At the r2SCAN ΔSCF on r2SCAN+rVV10 geometries level, a Zr atom (in C7H12NOZr; bonded to O, N and 5 C, and to 3 O of the surface) of the adsorbed product of the step O-Zr(C5H5)(NMe2)2* + H2O → O-Zr(C5H5)(NMe2)(OH)* + HNMe2 (earlier: ZrCp(NMe2)3 binds at O-H and loses NMe2 as HNMe2) on hydroxylated (0001) surface of hexagonal La₂O₃ with 10.0 OH groups per nm² (coverage = 0.83/nm2) (remark: not checked against measurements; one of several forms of this termination; the surface is metastable, as it has a lower form; the product may have lower forms; less sure for a transition metal in a compound) shows an initial-state part of the Zr 3d5/2 shift (relative to Zr bonded to 3 N and 5 C in gaseous ZrCp(NMe2)3) of -0.11 eV.